First-principles data

linear response in r²SCAN predicts that tetragonal Ca2Pd4As3 (space group I-4m2, No. 119) has an electron-phonon coupling λ of 0.57.
linear response in r²SCAN gives cubic Sm4RhIn (space group F-43m, No. 216) an electron-phonon coupling λ of 0.44.
linear response in r²SCAN predicts that rhombohedral AlGeO2 (space group R-3m, No. 166) has an electron-phonon coupling λ of 0.67.
linear response in r²SCAN gives tetragonal Y4ThAs5 (space group I4/m, No. 87) an electron-phonon coupling λ of 0.16.
linear response in r²SCAN predicts that orthorhombic La5Zn2O2 (space group Ima2, No. 46) has an electron-phonon coupling λ of 0.517.
linear response in r²SCAN gives LiSc2O3 (space group Cmmm) an electron-phonon coupling λ of 0.465.
linear response in r²SCAN predicts that orthorhombic Sr2AlSi3 (space group Imm2, No. 44) has an electron-phonon coupling λ of 0.50.
linear response in r²SCAN predicts that tetragonal KSrNb2O6 (space group P4/mmm, No. 123) has an electron-phonon coupling λ of 0.19.
linear response in r²SCAN predicts that hexagonal CaPdIn (space group P-62m, No. 189) (spin-orbit: if heavy) has an electron-phonon coupling λ of 0.503.
linear response in r²SCAN predicts that trigonal Sc3AsS2 (space group P-3m1, No. 164) (spin-orbit: if heavy) has an electron-phonon coupling λ of 0.50.
linear response in r²SCAN predicts that orthorhombic BaRh2Ga3 (space group Cmcm, No. 63) has an electron-phonon coupling λ of 0.40.
linear response in r²SCAN predicts that orthorhombic KAg3Al2 (space group Cmcm, No. 63) has an electron-phonon coupling λ of 0.22.
linear response in r²SCAN gives hexagonal ScNbGaC (space group P-6m2, No. 187) an electron-phonon coupling λ of 0.33.
linear response in r²SCAN gives Nb4CoP (space group P4/mcc) an electron-phonon coupling λ of 0.56.
linear response in r²SCAN gives tetragonal ZrNbSi (space group I4/mmm, No. 139) (spin-orbit: if heavy) an electron-phonon coupling λ of 0.34.
linear response in r²SCAN gives tetragonal CaNi4In6 (space group I-42m, No. 121) an electron-phonon coupling λ of 0.30.